First-principles data

| compound | symmetry | case | theory | remark | total magnetic moment per atom [μB per atom] | experiment |
|---|---|---|---|---|---|---|
| ErAuAg | I4mm, #107 | - | HSE06 | - | 1.01 | - |
| Fe3Al | Fm-3m | +1.5% uniaxial strain along [110], other dimensions held | PBEsol | - | 1.47 | unstrained Fe3Al (Fm-3m): saturation moment per atom 1.3 μB |
| Fe2PtNiN | P4/mmm, #123 | under 10 GPa | WC | - | 1.24 | - |
| PtCoGeSi | P4mm, #99 | in the PtTiGeSi lattice | LDA | - | 0.00 | - |
| GdGa2 | P6/mmm | - | r2SCAN-L | - | 2.38 | - |
| CsV2S2O | P4/mmm, #123 | - | r2SCAN+D3(BJ)-ATM | - | 0.00 | - |
| La2FeCoO6 | R-3, #148 | - | r2SCAN+SOC | - | 0.50 | - |
| EuCo4As3 | P4/mmm, #123 | in the EuCo4P3 lattice | MS-PBEl | - | 0.88 | - |
| PtNO2F6 | Cmmm | at 2 GPa | LDA | - | 0.00 | - |
| Ni2Cu | P-3m1, #164 | - | PBEsol+SOC | - | 0.29 | - |
| Hf2CrMoN2 | Amm2, #38 | - | r2SCAN | doubtful: the run may have ended in a false, metastable or unconverged electronic or spin state | 0.46 | - |
| NiCo4Pd | P3m1 | - | r2SCAN | - | 1.41 | - |
| CrCo8 | I4/mmm, #139 | - | GAM | - | 1.91 | - |
| VSn2PtS8 | P2/m, #10 | uniaxial strain ε = -2.4% along [100] | r2SCAN+rVV10 | - | 0.08 | - |
| NiC2N2SeS | Cm, #8 | up-up-down spin configuration | rev-vdW-DF2 | - | 0.10 | - |
| Mn2MoN | R3m, #160 | +2% isotropic strain within the (11-20) plane | r2SCAN | - | 1.15 | - |